Relaxed structures from a DFT study of the reaction B2H6(g) → BH3* + BH3(g) (dissociative adsorption; one BH3 stays on the Ge atom) at the two atoms of one dimer (bare Ge and bare Sn) on otherwise H-covered Ge(001)-2×1

They can include metastable forms and reference structures, such as a clean host or a free molecule. Learned potentials proposed many of the starting structures, and made any amorphous part.

A slab (BGe111H49Sn), relaxed in r2SCAN+rVV10 with the first 64 atoms held:
162
Lattice="16.001 0 0 0 16.001 0 0 0 27.5" pbc="T T F"
H 2 0.829 6
H 6 0.829 6
H 10.001 0.829 6
H 14.001 0.829 6
H 2 3.171 6
H 6 3.171 6
H 10.001 3.171 6
H 14.001 3.171 6
H 2 4.829 6
H 6 4.829 6
H 10.001 4.829 6
H 14.001 4.829 6
H 2 7.171 6
H 6 7.171 6
H 10.001 7.171 6
H 14.001 7.171 6
H 2 8.83 6
H 6 8.83 6
H 10.001 8.83 6
H 14.001 8.83 6
H 2 11.172 6
H 6 11.172 6
H 10.001 11.172 6
H 14.001 11.172 6
H 2 12.83 6
H 6 12.83 6
H 10.001 12.83 6
H 14.001 12.83 6
H 2 15.172 6
H 6 15.172 6
H 10.001 15.172 6
H 14.001 15.172 6
Ge 2 2 7
Ge 6 2 7
Ge 10.001 2 7
Ge 14.001 2 7
Ge 2 6 7
Ge 6 6 7
Ge 10.001 6 7
Ge 14.001 6 7
Ge 2 10.001 7
Ge 6 10.001 7
Ge 10.001 10.001 7
Ge 14.001 10.001 7
Ge 2 14.001 7
Ge 6 14.001 7
Ge 10.001 14.001 7
Ge 14.001 14.001 7
Ge 0 2 8.414
Ge 4 2 8.414
Ge 8.001 2 8.414
Ge 12.001 2 8.414
Ge 0 6 8.414
Ge 4 6 8.414
Ge 8.001 6 8.414
Ge 12.001 6 8.414
Ge 0 10.001 8.414
Ge 4 10.001 8.414
Ge 8.001 10.001 8.414
Ge 12.001 10.001 8.414
Ge 0 14.001 8.414
Ge 4 14.001 8.414
Ge 8.001 14.001 8.414
Ge 12.001 14.001 8.414
Ge 4.028 0 9.821
Ge 7.961 0 9.819
Ge 12.031 0 9.822
Ge 15.97 0 9.822
Ge 4.032 3.999 9.819
Ge 7.969 4.005 9.829
Ge 12.029 4.003 9.827
Ge 15.978 3.997 9.817
Ge 4.034 8 9.822
Ge 7.963 8.001 9.83
Ge 12.032 8 9.822
Ge 15.974 8.001 9.823
Ge 4.032 12.002 9.819
Ge 7.969 11.996 9.828
Ge 12.029 11.998 9.827
Ge 15.978 12.004 9.817
Ge 1.999 0 11.149
Ge 9.992 0 11.137
Ge 2.003 4 11.149
Ge 2.003 12.001 11.149
Ge 10.002 4.006 11.168
Ge 2.004 8.001 11.15
Ge 10.005 8 11.155
Ge 10.002 11.995 11.169
Ge 5.994 0 11.318
Ge 14.001 0 11.318
Ge 5.993 3.999 11.319
Ge 14.01 3.984 11.305
Ge 5.994 8.001 11.331
Ge 13.999 8.001 11.317
Ge 5.994 12.002 11.319
Ge 14.01 12.017 11.305
Ge 1.999 2 12.512
Ge 9.99 1.992 12.51
Ge 2.009 6 12.512
Ge 2.009 10.002 12.512
Ge 1.999 14.001 12.512
Ge 9.99 14.009 12.51
Ge 9.973 6.022 12.551
Ge 9.974 9.978 12.552
Ge 5.994 1.999 12.779
Ge 14.002 1.996 12.784
Ge 5.997 5.992 12.784
Ge 14.036 5.983 12.755
Ge 5.997 10.009 12.785
Ge 14.037 10.018 12.755
Ge 5.994 14.003 12.779
Ge 14.002 14.005 12.784
Ge 0.119 2 14.073
Ge 3.879 2.001 14.073
Ge 8.108 2.003 14.069
Ge 11.875 1.974 14.061
Ge 11.948 5.885 14.068
Ge 0.129 5.996 14.069
Ge 3.884 6.003 14.078
Ge 8.081 6.055 14.121
Ge 8.082 9.946 14.122
Ge 0.129 10.005 14.069
Ge 3.884 9.997 14.078
Ge 11.949 10.116 14.068
Ge 0.119 14.001 14.073
Ge 3.879 13.999 14.073
Ge 8.108 13.998 14.069
Ge 11.875 14.028 14.061
Sn 10.958 8.001 15.207
Ge 0.753 0 15.334
Ge 3.248 0 15.333
Ge 8.738 0 15.332
Ge 11.233 0 15.335
Ge 11.209 3.939 15.331
Ge 0.756 3.997 15.335
Ge 3.251 4.002 15.337
Ge 8.714 4.012 15.329
Ge 0.751 8 15.325
Ge 3.246 8 15.344
Ge 0.756 12.004 15.335
Ge 3.252 11.999 15.337
Ge 8.715 11.989 15.329
Ge 11.21 12.062 15.331
Ge 8.289 8 15.652
H 0.214 -0.001 16.775
H 3.783 0.001 16.774
H 8.205 -0.001 16.774
H 11.779 0 16.773
H 0.212 4.002 16.773
H 3.784 3.997 16.778
H 8.214 3.973 16.78
H 11.776 3.968 16.76
H 0.2 8 16.761
H 3.754 8.001 16.79
H 0.211 11.997 16.773
H 3.785 12.005 16.778
H 8.215 12.027 16.781
H 11.776 12.035 16.76
H 6.254 7.984 17.21
B 7.422 7.984 17.544
H 7.808 6.953 18.037
H 7.802 9.005 18.062

A slab (BGe111H49Sn), relaxed in r2SCAN+rVV10 with the first 64 atoms held:
162
Lattice="16.001 0 0 0 16.001 0 0 0 27.5" pbc="T T F"
H 2 0.829 6
H 6 0.829 6
H 10.001 0.829 6
H 14.001 0.829 6
H 2 3.171 6
H 6 3.171 6
H 10.001 3.171 6
H 14.001 3.171 6
H 2 4.829 6
H 6 4.829 6
H 10.001 4.829 6
H 14.001 4.829 6
H 2 7.171 6
H 6 7.171 6
H 10.001 7.171 6
H 14.001 7.171 6
H 2 8.83 6
H 6 8.83 6
H 10.001 8.83 6
H 14.001 8.83 6
H 2 11.172 6
H 6 11.172 6
H 10.001 11.172 6
H 14.001 11.172 6
H 2 12.83 6
H 6 12.83 6
H 10.001 12.83 6
H 14.001 12.83 6
H 2 15.172 6
H 6 15.172 6
H 10.001 15.172 6
H 14.001 15.172 6
Ge 2 2 7
Ge 6 2 7
Ge 10.001 2 7
Ge 14.001 2 7
Ge 2 6 7
Ge 6 6 7
Ge 10.001 6 7
Ge 14.001 6 7
Ge 2 10.001 7
Ge 6 10.001 7
Ge 10.001 10.001 7
Ge 14.001 10.001 7
Ge 2 14.001 7
Ge 6 14.001 7
Ge 10.001 14.001 7
Ge 14.001 14.001 7
Ge 0 2 8.414
Ge 4 2 8.414
Ge 8.001 2 8.414
Ge 12.001 2 8.414
Ge 0 6 8.414
Ge 4 6 8.414
Ge 8.001 6 8.414
Ge 12.001 6 8.414
Ge 0 10.001 8.414
Ge 4 10.001 8.414
Ge 8.001 10.001 8.414
Ge 12.001 10.001 8.414
Ge 0 14.001 8.414
Ge 4 14.001 8.414
Ge 8.001 14.001 8.414
Ge 12.001 14.001 8.414
Ge 4.031 0 9.823
Ge 7.967 0 9.82
Ge 12.037 0 9.821
Ge 15.972 0 9.819
Ge 4.025 3.998 9.818
Ge 7.97 4.003 9.826
Ge 12.028 4.006 9.831
Ge 15.969 3.998 9.818
Ge 4.028 8 9.82
Ge 7.975 8.001 9.825
Ge 12.047 8 9.825
Ge 15.967 8.001 9.824
Ge 4.025 12.003 9.818
Ge 7.97 11.998 9.826
Ge 12.028 11.995 9.831
Ge 15.97 12.003 9.818
Ge 2 0 11.149
Ge 10 0 11.138
Ge 1.997 3.999 11.148
Ge 1.999 8 11.149
Ge 10.011 8.001 11.15
Ge 1.997 12.002 11.148
Ge 9.992 4.012 11.173
Ge 9.992 11.991 11.171
Ge 6.001 0 11.32
Ge 14.008 0 11.316
Ge 5.993 3.988 11.308
Ge 14.007 3.997 11.316
Ge 6 8.001 11.311
Ge 14.009 8 11.335
Ge 5.993 12.013 11.308
Ge 14.008 12.004 11.315
Ge 1.999 2 12.511
Ge 10.003 1.994 12.509
Ge 1.998 5.999 12.509
Ge 1.999 10.002 12.51
Ge 1.999 14.001 12.511
Ge 10.003 14.008 12.509
Ge 10.051 6.033 12.554
Ge 10.052 9.971 12.552
Ge 5.998 1.998 12.784
Ge 14.006 1.997 12.777
Ge 5.974 5.991 12.756
Ge 14.008 5.985 12.783
Ge 5.975 10.01 12.756
Ge 14.009 10.016 12.782
Ge 5.998 14.002 12.784
Ge 14.006 14.004 12.777
Ge 0.119 2.001 14.073
Ge 3.88 1.999 14.071
Ge 8.121 1.994 14.068
Ge 11.888 1.984 14.062
Ge 0.122 6 14.071
Ge 3.876 5.997 14.07
Ge 8.066 5.96 14.077
Ge 11.935 6.014 14.126
Ge 0.122 10.001 14.071
Ge 3.876 10.004 14.07
Ge 8.069 10.039 14.074
Ge 11.935 9.987 14.124
Ge 0.119 14 14.073
Ge 3.88 14.001 14.071
Ge 8.121 14.004 14.068
Ge 11.888 14.016 14.062
Ge 8.934 7.999 15.05
Ge 0.752 0 15.333
Ge 3.247 0 15.333
Ge 8.76 -0.001 15.337
Ge 11.255 -0.001 15.331
Ge 0.752 4.002 15.335
Ge 3.247 3.998 15.334
Ge 8.797 3.98 15.332
Ge 11.292 3.983 15.316
Ge 0.751 8.001 15.335
Ge 3.248 8 15.327
Ge 0.752 11.999 15.335
Ge 3.247 12.003 15.334
Ge 8.798 12.018 15.332
Ge 11.293 12.017 15.316
Sn 11.547 8.001 15.851
H 0.217 -0.001 16.775
H 3.786 0.001 16.773
H 8.22 -0.001 16.777
H 11.793 0 16.77
H 0.218 4 16.776
H 3.791 4.002 16.772
H 8.235 4.004 16.763
H 11.793 3.959 16.769
H 0.224 7.999 16.777
H 3.793 8.001 16.765
H 0.217 11.999 16.776
H 3.79 12 16.772
H 8.235 11.993 16.762
H 11.794 12.042 16.768
H 13.512 8.077 17.727
B 12.337 8.054 18.014
H 11.871 9.082 18.43
H 11.92 7.025 18.477

A slab (BGe111H49Sn), relaxed in r2SCAN+rVV10 with the first 64 atoms held:
162
Lattice="16.001 0 0 0 16.001 0 0 0 27.5" pbc="T T F"
H 2 0.829 6
H 6 0.829 6
H 10.001 0.829 6
H 14.001 0.829 6
H 2 3.171 6
H 6 3.171 6
H 10.001 3.171 6
H 14.001 3.171 6
H 2 4.829 6
H 6 4.829 6
H 10.001 4.829 6
H 14.001 4.829 6
H 2 7.171 6
H 6 7.171 6
H 10.001 7.171 6
H 14.001 7.171 6
H 2 8.83 6
H 6 8.83 6
H 10.001 8.83 6
H 14.001 8.83 6
H 2 11.172 6
H 6 11.172 6
H 10.001 11.172 6
H 14.001 11.172 6
H 2 12.83 6
H 6 12.83 6
H 10.001 12.83 6
H 14.001 12.83 6
H 2 15.172 6
H 6 15.172 6
H 10.001 15.172 6
H 14.001 15.172 6
Ge 2 2 7
Ge 6 2 7
Ge 10.001 2 7
Ge 14.001 2 7
Ge 2 6 7
Ge 6 6 7
Ge 10.001 6 7
Ge 14.001 6 7
Ge 2 10.001 7
Ge 6 10.001 7
Ge 10.001 10.001 7
Ge 14.001 10.001 7
Ge 2 14.001 7
Ge 6 14.001 7
Ge 10.001 14.001 7
Ge 14.001 14.001 7
Ge 0 2 8.414
Ge 4 2 8.414
Ge 8.001 2 8.414
Ge 12.001 2 8.414
Ge 0 6 8.414
Ge 4 6 8.414
Ge 8.001 6 8.414
Ge 12.001 6 8.414
Ge 0 10.001 8.414
Ge 4 10.001 8.414
Ge 8.001 10.001 8.414
Ge 12.001 10.001 8.414
Ge 0 14.001 8.414
Ge 4 14.001 8.414
Ge 8.001 14.001 8.414
Ge 12.001 14.001 8.414
Ge 4.029 0 9.821
Ge 7.964 0 9.819
Ge 12.029 0 9.823
Ge 15.969 0 9.822
Ge 4.033 4 9.821
Ge 7.963 3.998 9.816
Ge 12.033 3.999 9.819
Ge 15.976 3.999 9.819
Ge 4.039 8 9.826
Ge 7.976 8.001 9.837
Ge 12.023 8 9.829
Ge 15.97 8.001 9.829
Ge 4.033 12.001 9.821
Ge 7.963 12.003 9.816
Ge 12.032 12.002 9.819
Ge 15.976 12.003 9.819
Ge 1.999 0 11.15
Ge 9.993 0 11.144
Ge 2.003 4 11.15
Ge 9.995 3.993 11.134
Ge 2.003 12.001 11.15
Ge 9.995 12.008 11.134
Ge 2.004 8 11.151
Ge 10.006 8.001 11.185
Ge 5.996 0 11.317
Ge 14 0 11.318
Ge 5.999 4.003 11.32
Ge 14.006 3.989 11.31
Ge 6.004 8.001 11.336
Ge 13.991 8 11.327
Ge 5.999 11.998 11.32
Ge 14.006 12.012 11.31
Ge 1.999 2 12.513
Ge 9.991 1.999 12.503
Ge 2.008 6 12.513
Ge 9.987 5.973 12.527
Ge 2.008 10.001 12.513
Ge 9.987 10.029 12.527
Ge 1.999 14.001 12.513
Ge 9.991 14.002 12.503
Ge 5.995 2 12.776
Ge 14.001 1.997 12.784
Ge 6.016 5.992 12.795
Ge 14.024 5.985 12.774
Ge 6.016 10.009 12.796
Ge 14.025 10.016 12.774
Ge 5.995 14.001 12.776
Ge 14.002 14.004 12.784
Ge 0.118 2 14.074
Ge 3.881 2 14.071
Ge 8.11 2.001 14.064
Ge 11.874 1.972 14.059
Ge 11.912 5.84 14.063
Ge 0.13 5.997 14.076
Ge 3.89 6 14.073
Ge 8.121 6.024 14.116
Ge 0.13 10.005 14.076
Ge 3.89 10.001 14.073
Ge 8.121 9.977 14.116
Ge 11.911 10.161 14.063
Ge 0.118 14.001 14.074
Ge 3.881 14.001 14.071
Ge 8.11 14 14.064
Ge 11.874 14.029 14.059
Sn 11.002 8 15.186
Ge 0.754 0 15.335
Ge 3.249 0 15.332
Ge 8.739 0 15.326
Ge 11.233 0 15.328
Ge 0.758 3.997 15.338
Ge 3.252 4 15.335
Ge 8.725 3.991 15.349
Ge 0.754 8 15.334
Ge 3.25 8 15.333
Ge 0.758 12.004 15.338
Ge 3.252 12.001 15.335
Ge 8.725 12.011 15.349
Ge 11.216 3.914 15.365
Ge 11.216 12.087 15.365
Ge 8.347 8 15.572
H 0.217 -0.001 16.777
H 3.785 0.001 16.774
H 8.204 -0.001 16.768
H 11.779 0 16.766
H 11.787 3.942 16.791
H 0.218 3.999 16.778
H 3.787 3.996 16.777
H 8.203 3.956 16.794
H 0.214 8 16.775
H 3.782 8.001 16.776
H 0.218 12 16.778
H 3.787 12.006 16.777
H 8.203 12.044 16.795
H 11.786 12.06 16.792
H 10.971 8.001 17.134
B 9.654 8.001 17.316
H 9.48 6.954 17.87
H 9.479 9.048 17.869

A slab (BGe111H49Sn), relaxed in r2SCAN+rVV10 with the first 64 atoms held:
162
Lattice="16.001 0 0 0 16.001 0 0 0 27.5" pbc="T T F"
H 2 0.829 6
H 6 0.829 6
H 10.001 0.829 6
H 14.001 0.829 6
H 2 3.171 6
H 6 3.171 6
H 10.001 3.171 6
H 14.001 3.171 6
H 2 4.829 6
H 6 4.829 6
H 10.001 4.829 6
H 14.001 4.829 6
H 2 7.171 6
H 6 7.171 6
H 10.001 7.171 6
H 14.001 7.171 6
H 2 8.83 6
H 6 8.83 6
H 10.001 8.83 6
H 14.001 8.83 6
H 2 11.172 6
H 6 11.172 6
H 10.001 11.172 6
H 14.001 11.172 6
H 2 12.83 6
H 6 12.83 6
H 10.001 12.83 6
H 14.001 12.83 6
H 2 15.172 6
H 6 15.172 6
H 10.001 15.172 6
H 14.001 15.172 6
Ge 2 2 7
Ge 6 2 7
Ge 10.001 2 7
Ge 14.001 2 7
Ge 2 6 7
Ge 6 6 7
Ge 10.001 6 7
Ge 14.001 6 7
Ge 2 10.001 7
Ge 6 10.001 7
Ge 10.001 10.001 7
Ge 14.001 10.001 7
Ge 2 14.001 7
Ge 6 14.001 7
Ge 10.001 14.001 7
Ge 14.001 14.001 7
Ge 0 2 8.414
Ge 4 2 8.414
Ge 8.001 2 8.414
Ge 12.001 2 8.414
Ge 0 6 8.414
Ge 4 6 8.414
Ge 8.001 6 8.414
Ge 12.001 6 8.414
Ge 0 10.001 8.414
Ge 4 10.001 8.414
Ge 8.001 10.001 8.414
Ge 12.001 10.001 8.414
Ge 0 14.001 8.414
Ge 4 14.001 8.414
Ge 8.001 14.001 8.414
Ge 12.001 14.001 8.414
Ge 4.031 0 9.823
Ge 7.968 0 9.821
Ge 12.033 0 9.821
Ge 15.971 0 9.82
Ge 4.029 4 9.822
Ge 7.969 3.999 9.82
Ge 12.036 3.998 9.818
Ge 15.968 4 9.822
Ge 4.03 8 9.825
Ge 7.978 8.001 9.826
Ge 12.033 8 9.829
Ge 15.962 8.001 9.828
Ge 4.029 12.001 9.822
Ge 7.969 12.002 9.82
Ge 12.035 12.002 9.819
Ge 15.968 12.001 9.822
Ge 2 0 11.149
Ge 9.999 0 11.144
Ge 1.998 4 11.149
Ge 10.004 3.997 11.139
Ge 1.998 12.001 11.149
Ge 10.003 12.003 11.139
Ge 1.997 8.001 11.151
Ge 10.004 8 11.167
Ge 6.001 0 11.319
Ge 14.004 0 11.316
Ge 6 3.996 11.317
Ge 14.001 4.002 11.321
Ge 6.006 8.001 11.32
Ge 13.996 8 11.338
Ge 5.999 12.006 11.317
Ge 14.001 11.999 11.321
Ge 1.999 2 12.512
Ge 10.001 1.999 12.504
Ge 1.996 6 12.513
Ge 10.021 5.986 12.518
Ge 1.996 10.001 12.513
Ge 10.02 10.014 12.519
Ge 1.999 14.001 12.512
Ge 10.001 14.001 12.504
Ge 5.998 1.999 12.784
Ge 14.002 1.998 12.777
Ge 5.99 5.998 12.779
Ge 13.983 5.991 12.797
Ge 5.989 10.004 12.778
Ge 13.984 10.009 12.797
Ge 5.998 14.002 12.783
Ge 14.002 14.003 12.777
Ge 0.116 2 14.071
Ge 3.88 2 14.072
Ge 8.12 1.996 14.066
Ge 11.884 1.984 14.06
Ge 8.12 5.932 14.064
Ge 0.111 5.999 14.071
Ge 3.876 5.999 14.076
Ge 11.873 5.995 14.11
Ge 0.111 10.003 14.071
Ge 3.876 10.002 14.076
Ge 11.873 10.006 14.111
Ge 8.119 10.069 14.064
Ge 0.116 14.001 14.071
Ge 3.88 14.001 14.072
Ge 8.12 14.005 14.066
Ge 11.884 14.017 14.061
Ge 8.885 8.001 15.112
Ge 0.751 0 15.332
Ge 3.246 0 15.333
Ge 8.756 0 15.329
Ge 11.25 0 15.327
Ge 0.749 4 15.334
Ge 3.245 3.998 15.335
Ge 11.273 3.969 15.328
Ge 0.745 8.001 15.332
Ge 3.242 8.001 15.335
Ge 0.749 12.001 15.334
Ge 3.245 12.004 15.335
Ge 11.273 12.032 15.329
Ge 8.782 3.966 15.359
Ge 8.781 12.036 15.359
Sn 11.606 8.001 15.858
H 0.216 -0.001 16.775
H 3.783 0.001 16.775
H 8.216 0 16.769
H 11.789 0.001 16.767
H 0.215 3.997 16.776
H 3.783 3.999 16.777
H 8.221 3.978 16.79
H 11.8 3.959 16.774
H 0.212 8 16.775
H 3.778 8.001 16.777
H 8.324 8 16.757
H 0.215 12.003 16.776
H 3.783 12.003 16.777
H 8.221 12.022 16.79
H 11.799 12.044 16.774
B 9.569 8.001 17.22
H 9.657 6.951 17.781
H 9.656 9.052 17.78
